Computed values

La3SbAs2 in Immm by r2SCAN+rVV10 => elastic tensor component C44 27.5 GPa, elastic tensor component C55 67.1 GPa, elastic tensor component C66 28.2 GPa
CaAg3Al2 in P6/mmm by r²SCAN => elastic tensor component C11 125 GPa, elastic tensor component C12 53.7 GPa, elastic tensor component C13 55.1 GPa, elastic tensor component C33 153 GPa, elastic tensor component C44 44.8 GPa